First-principles data

Calculations on the calcium manganese selenide CaMnSe₂ [R-3m, no. 166] with r²SCAN yield a largest atomic moment of 4.49 μB, a magnetisation of 0.00 T and a lead of parallel spins over the best other order of -5 meV per magnetic atom.